Calculations on rhombohedral SnIn$_3$Au$_3$(11-20) (R-3) (thickness t = 8.2 Å) with PET-OMat-S (machine-learned potential) yield a surface energy σ of 0.44 J/m2.
Calculations on cubic magnesium germanide(110) (thickness t = 9.0 Å) with DFT (PBEsol) yield a surface energy σ of 0.83 J/m2.
With DFT (PBEsol), we obtain for the (101) surface of RhAl8 (I4/mmm) (10.7 Å film) a surface energy σ of 1.17 J/m2.
With r2SCAN meta-GGA, we obtain for the (110) surface of Nb3Cr (Fm-3m) (4.5 Å film) a surface energy σ of 2.30 J/m2.
With r2SCAN+rVV10, we obtain for tetragonal AlMn$_2$Si(100) (I4/mmm) (thickness t = 3.7 Å) a surface energy σ of 1.69 J/m2.
Calculations on monoclinic Ni$_3$Ca$_2$O$_8$(110) (C2/m) (thickness t = 15.0 Å) with DFT (PBEsol) yield a surface energy σ of 1.14 J/m2.
With r2SCAN+SOC, we obtain for tetragonal Hg$_3$SnS$_4$(100) (I-42m) (thickness t = 6.0 Å) (remark: doubtful: it includes the strain energy of another functional's geometry) a surface energy σ of 0.16 J/m2.
With r2SCAN meta-GGA, we obtain for the (101) surface of Fe8Si (I4/mmm) (6.2 Å film) (remark: doubtful: this method may have relaxed the cell to another structure than the given one) a surface energy σ of 2.59 J/m2.
Calculations on cubic RuNbTa$_2$(110) (Fm-3m) (thickness t = 11.3 Å) with HSE06 hybrid DFT (remark: doubtful: it includes the strain energy of another functional's geometry) yield a surface energy σ of 2.76 J/m2.
With DFT (PBEsol), we obtain for the (100) surface of orthorhombic IrF$_4$ (iridium tetrafluoride) (Fdd2) (thickness t = 11.7 Å) a surface energy σ of 0.60 J/m2.
Calculations on the (100) surface of tetragonal LaVO$_4$ (lanthanum vanadate) (P4/nbm) (thickness t = 5.7 Å) with r2SCAN meta-GGA yield a surface energy σ of 0.50 J/m2.
Calculations on the (11-20) surface of rhombohedral BaNiF$_6$ (barium hexafluoronickelate(IV)) (R-3m) (thickness t = 3.7 Å) with SevenNet-0+D3(BJ) (machine-learned potential) yield a surface energy σ of 0.36 J/m2.